First-principles data

Crystal  Space group  Theory  Remark  Result
Cs₃DyEr₂Te₆  C2/m, #12  HSE06  4f levels left out  calculated minimum vertical gap between the valence and conduction bands 2.57 eV; calculated band gap with SOC 1.58 eV; calculated min. direct gap (incl. SOC) 2.39 eV
Sn₂MoO₆  P321, #150  HSE06  -  calculated minimum vertical gap between the valence and conduction bands 1.64 eV
K₃NaCu₂P₂  Pm, #6  HSE06  -  calculated minimum vertical gap between the valence and conduction bands 1.95 eV; calculated band gap with SOC 1.67 eV
CoTaNbO₆  P4₂nm, #102  HSE06  -  calculated minimum vertical gap between the valence and conduction bands 3.50 eV; calculated band gap with SOC 3.45 eV
AgAs₂O₆  C2/c, #15  HSE06  -  calculated minimum vertical gap between the valence and conduction bands 1.96 eV
Cu₂CdGeTe₃Se  Cm, #8  HSE06  -  calculated minimum vertical gap between the valence and conduction bands 0.71 eV; calculated band gap with SOC 0.50 eV; calculated min. direct gap (incl. SOC) 0.55 eV
BiICl4  C2/c  HSE06  -  calculated minimum vertical gap between the valence and conduction bands 3.27 eV; calculated band gap with SOC 2.42 eV; calculated min. direct gap (incl. SOC) 2.51 eV
Ag5Ni2F12  C2/m  r²SCAN+U  -  calculated minimum vertical gap between the valence and conduction bands 0.38 eV
Sr5CaAl2O8F2  Fmm2  HSE06  -  calculated minimum vertical gap between the valence and conduction bands 6.41 eV; calculated band gap with SOC 6.00 eV
Nb₂Co₂GaSb  I4̄2d, #122  HSE06  -  calculated minimum vertical gap between the valence and conduction bands 1.26 eV; calculated band gap with SOC 1.23 eV; calculated min. direct gap (incl. SOC) 1.23 eV
Y7FeCl12  R-3  HSE06  -  calculated minimum vertical gap between the valence and conduction bands 0.56 eV
melilite-type Sr₂CuSi₂O₇  -  HSE06  -  calculated minimum vertical gap between the valence and conduction bands 3.96 eV